Computed values

We ran rev-vdW-DF2 on MoCl5 at Si-terminated MoSi2(112) (tetragonal polymorph) precovered by 3.2 N(CH3)2 per nm² (simulation cell of 1.24 nm² in the surface plane) (remark: this method missed its lab check on clean surfaces; an adsorbed state may be short-lived) and found that its change in adsorption energy relative to the clean surface (positive = weaker binding) is 1.07 eV.
We ran transition-state theory on rev-vdW-DF2//r²SCAN+rVV10 on the reaction AsH2C(CH3)3(g) → AsHC(CH3)3* + H* (dissociative adsorption) at the two atoms of one dimer (bare As and bare As) on clean GaAs(001)-β2(2×4) (the dimer is a top one, 2.55 nm² cell) (remark: r2SCAN+rVV10 missed its lab check on barriers; a higher saddle may lie on the way; the adsorbed state is at another site) and found that its log₁₀ of the first-order rate constant for reaction from the adsorbed state, in s⁻¹, at 400 °C is -3.7, its log₁₀ of the first-order rate constant for reaction from the adsorbed state, in s⁻¹, at 550 °C is -0.5 and its log₁₀ of the first-order rate constant for reaction from the adsorbed state, in s⁻¹, at 700 °C is 1.7.